Within GGA-PBEsol, In4GeBi2Te in I-42m is found to have an E_f of 0.0 eV atom⁻¹.

orthorhombic Y₃BiO₇ in Cmcm was studied in HSE (remark: doubtful: it includes the strain energy of another functional's geometry), where its E_f equals -2.9 eV atom⁻¹.

tetragonal La₂Ni₂SnSiAs₂ in P4mm was studied in WC, where its E_f equals -0.8 eV atom⁻¹.

trigonal CaZrSO₆ in P312 was studied in RPA@r2SCAN, where its E_f equals -2.3 eV atom⁻¹.

Ir4Sb4SeS3 in R3 was studied in DFT-LDA (remark: doubtful: it includes the strain energy of another functional's geometry), where its E_f equals -0.6 eV atom⁻¹.

VPd6In in P4/mmm was studied in RPA@PBEsol (remark: doubtful: it includes the strain energy of another functional's geometry), where its E_f equals -0.4 eV atom⁻¹.

Within r2SCAN-L, monoclinic TaMo₃Se₆Te₂ in Cm (remark: doubtful: it includes the strain energy of another functional's geometry) is found to have an E_f of -0.6 eV atom⁻¹.

monoclinic antimony trioxide in P2₁/c was studied in MACE-MPA-0 (machine-learned potential) (remark: doubtful: it includes the strain energy of another functional's geometry), where its E_f equals -1.5 eV atom⁻¹. When Sb4O6 (phase not stated) is measured, the formation enthalpy is -1409.2 kJ/mol (298 K).

monoclinic Fe₃Co₂PdNi₆ in Pm was studied in SCAN (remark: doubtful: it includes the strain energy of another functional's geometry), where its E_f equals -0.1 eV atom⁻¹.

trigonal HfZrSnTe₆ in P3m1 was studied in r2SCAN+rVV10, where its E_f equals -0.7 eV atom⁻¹.

Within OFR2, tetragonal MnAu₉Ni₂ in P4/mmm (remark: doubtful: it includes the strain energy of another functional's geometry) is found to have an E_f of 0.0 eV atom⁻¹.

Within TM, rhombohedral Li₃MoO₃Cl₃ in R3 (remark: doubtful: it includes the strain energy of another functional's geometry) is found to have an E_f of -1.8 eV atom⁻¹.

Within SevenNet-l3i5 (machine-learned potential), tetragonal La₂Y₄Li₅Au in I4/mmm is found to have an E_f of 0.0 eV atom⁻¹.

monoclinic CaPb₂SnTe₃S in Pm was studied in GGA-PBEsol, where its E_f equals -0.7 eV atom⁻¹.

Within optPBE-vdW, monoclinic Rh₃PtCu₄ in P2/m (remark: doubtful: it includes the strain energy of another functional's geometry) is found to have an E_f of 0.0 eV atom⁻¹.

Within HSE, tetragonal HfTiRuNi in P4mm (remark: doubtful: it includes the strain energy of another functional's geometry) is found to have an E_f of -0.6 eV atom⁻¹.